* Mg<sub>2</sub>Y<sub>3</sub>Au<sub>3</sub>Zn (No. 8), neutral Y-on-Mg antisite defect, 27-atom supercell, referenced to the pure elements: r²SCAN defect formation enthalpy ΔH<sub>f</sub> 0.43 eV
* Ba7Al4Ge9 (Fmm2), neutral Ge vacancy (site 3 of 5), 40-atom cell, from the pure elements: PET-OMat-S (machine-learned potential) defect formation enthalpy ΔH<sub>f</sub> 1.51 eV
* Nb<sub>6</sub>Mo<sub>5</sub>Pt (No. 12), neutral Mo-on-Nb antisite defect (next to 6 Mo, 6 Nb and 2 Pt), 24-atom supercell, referenced to the pure elements: HSE (remark: doubtful: it includes the strain energy of another functional's geometry) defect formation enthalpy ΔH<sub>f</sub> 0.69 eV
* Sc5Pt4Ga (P4/mmm), neutral Pt-on-Sc antisite (next to 8 Pt and 6 Sc), 40-atom cell, from the pure elements: GGA-PBEsol (remark: doubtful) defect formation enthalpy ΔH<sub>f</sub> 0.75 eV
* Au<sub>12</sub>AgIn<sub>3</sub> (No. 38), neutral missing Au atom (site 2 of 6), 32-atom supercell, referenced to the pure elements: PET-OMat-S (machine-learned potential) defect formation enthalpy ΔH<sub>f</sub> 0.31 eV
* orthorhombic perovskite ytterbium chromite, neutral missing O atom (4-fold site), 40-atom supercell, referenced to the pure elements: r²SCAN (remark: doubtful: it includes the strain energy of another functional's geometry) defect formation enthalpy ΔH<sub>f</sub> 6.14 eV
* In<sub>4</sub>Ga<sub>3</sub>AlP<sub>8</sub> (No. 6), neutral missing In atom (site 1 of 4), 32-atom supercell, referenced to the pure elements: r2SCAN+D3(BJ)-ATM (remark: doubtful) defect formation enthalpy ΔH<sub>f</sub> 4.25 eV
* SrNiGa<sub>3</sub> (No. 107), neutral B in an interstitial position, 25-atom supercell, referenced to the pure elements: GGA-PBEsol defect formation enthalpy ΔH<sub>f</sub> 1.29 eV